First-principles data

HSE06-D3(BJ)//r2SCAN+rVV10 predicts that the reaction C11H19O2* + H2O → Hthd + OH* at a full inhibitor layer of 2,2,6,6-tetramethyl-3,5-heptanedione (enol) (bound by Hthd + OH* → C11H19O2* + H2O; 1.7 per nm²) on amorphous HfO2 film surface with an areal OH density of 6.7/nm² (surface cell area 1.19 nm²) (remark: r2SCAN+rVV10 missed its lab check on layers' densities and losses; one patch of a glass that a learned potential made) has a reaction energy (from the separated reactants to the adsorbed products) of 0.84 eV, a reaction energy (from the separated reactants to the separated products) of 1.14 eV and a desorption energy of the gaseous product of 0.29 eV.